Calculated properties

We ran r2SCAN+U+rVV10 on Ag3FeBr6 (P21, No. 4) and found that its average QTAIM charge of Ag is 0.51 e, its average QTAIM charge of Fe is 1.39 e and its average QTAIM charge of Br is -0.49 e. When K4Ag3O6 (C2/m, No. 12) is calculated with r²SCAN, the closest Ag–O contact distance is 2.01 Å and the closest K–O contact distance is 2.68 Å. We ran r²SCAN on V2CrCo3Ga2 (Pn-3m, No. 224) and found that its site-projected magnetic moment of V is 0.41 μ_B, its site-projected magnetic moment of Cr is -2.06 μ_B and its site-projected magnetic moment of Co is 0.90 μ_B. When Ca3Cu2Zn2P4 (P-3m1) is calculated with HSE, the calculated band gap is 0.7 eV. When V4CuAlC2 (P-6m2, No. 187) is calculated with r²SCAN, the V 3d PDOS per atom integrated over occupied states is 3.9, the normalized first moment of the occupied V 3d projected density of states about EF is -2.61 eV, the Cu 3d PDOS per atom integrated over occupied states is 9.7, the normalized first moment of the occupied Cu 3d projected density of states about EF is -3.11 eV, the Al 3p PDOS per atom integrated over occupied states is 2.3 and the normalized first moment of the occupied Al 3p projected density of states about EF is -3.52 eV. When Rb6MnCl8 (Fm-3m, No. 225) is calculated with r2SCAN+U+rVV10, the Rb 4p PDOS per atom integrated over occupied states is 6.0, the occupied Rb 4p band center relative to the valence band maximum is -9.25 eV, the Mn 3d PDOS per atom integrated over occupied states is 5.2, the occupied Mn 3d band center relative to the valence band maximum is -2.44 eV, the Cl 3p PDOS per atom integrated over occupied states is 5.8 and the occupied Cl 3p band center relative to the valence band maximum is -1.53 eV. We ran r2SCAN+U on Tl2GaPuBr6 (P21/c, No. 14) and found that its cell volume per atom is 35 Å³ per atom. When Sc2WAl3 (P63/mmc, No. 194) is calculated with r²SCAN, the real dielectric function ε1(633 nm) is 2.8 and the ε″(633 nm) is 24. When TaF5 (C2/m, No. 12) is calculated with r2SCAN+rVV10, the conduction-band effective mass along b is 3.2 m_0, the effective mass of electrons at an angle of 17° to the crystallographic a axis is 3.2 m_0 and the electron effective mass at 17° from c* is 38 m_0. When NaAlSi2O6 jadeite is calculated with r2SCAN + SOC, the hole-band spin splitting is 0.00 meV, the valence-band spin-splitting constant is 0.00 eV Å, the conduction-band spin splitting is 0.00 meV and the spin-splitting parameter α of the conduction band is 0.00 eV Å. We ran r²SCAN on HfTiN (P3m1, No. 156) and found that its Im ε_inter at ħω = 3 eV is 12 and its Im ε_inter at ħω = 5 eV is 7.0. We ran r²SCAN on ScNi2Ga2 (I4/mmm, No. 139) and found that its spectral width of the indefinite-permittivity range is 0.00 eV and its mean ε2 over 800–2500 nm (interband only, no Drude term) is 34. When LiPbSb (P4/nmm, No. 129) is calculated with r2SCAN+rVV10, the average QTAIM charge of Li is 0.87 e, the average QTAIM charge of Pb is 0.34 e and the average QTAIM charge of Sb is -1.21 e. When YMn6Al6 (Imm2) is calculated with r²SCAN (remark: metallic, and in good metals electrons carry most of the heat), the K/μ is 1.11, the longitudinal wave speed cL is 6.37 km/s, the speed of sound (transverse waves) is 4.07 km/s, the mean acoustic wave velocity is 4.48 km/s, the Debye characteristic temperature is 533 K and the lower limit of lattice thermal conductivity is 1.3 W/mK. We ran r²SCAN on Pt3Si (P21/m, No. 11) and found that its ΔEf is -0.5 eV atom⁻¹. In experiments on Pt3Si (phase not stated), the formation enthalpy is -211 kJ/mol (298 K). We ran r²SCAN on CsCaAlF6 (Imma) and found that its non-SOC r2SCAN band gap is 7.83 eV.